## tetragonal Tl₂SbBi (P4/mmm), on the lattice of In2SbBi
DFT (LDA) results
remark: doubtful
density of states within about 0.2 eV of the Fermi level: 0.485 states/eV per atom
mean Fermi velocity: 5.551 10⁵ m/s

## PtNiSn2 (P-3m1)
optB86b-vdW results
density of states within about 0.2 eV of the Fermi level: 0.441 states/eV per atom
mean Fermi velocity: 8.180 10⁵ m/s